Calculated properties

[CdCl<sub>2</sub>(OH)(H<sub>2</sub>O)<sub>2</sub>]⁻ in aqueous solution (triangular bipyramid, multiplicity 1) was studied in ωB97M-V/SMD//B3LYP-D4 with no outer waters, where its smallest WBI between Cd and a bonded Cl atom equals 0.22, its largest Cd–Cl Wiberg bond order equals 0.23, its Wiberg bond order of the Cd–hydroxide bond equals 0.22, its smallest Cd–O(water) Wiberg bond index (WBI) equals 0.05 and its largest Cd–water Wiberg bond order equals 0.06.